1. the gas-phase ion-pair formation e⁻ + SiFClBrI → SiFClBr⁺ + I⁻ + e⁻: r2SCAN-D4//ωB97X-D3(BJ) (remark: not checked against measurements) 0 K thermochemical threshold energy 8.18 eV
2. the gas-phase dissociative ionization e⁻ + Nb(O)H2 → NbH2⁺ (rearranged) + O + 2 e⁻: r2SCAN-D4//ωB97X-D3(BJ) (remark: not checked against measurements) 0 K thermochemical threshold energy 15.01 eV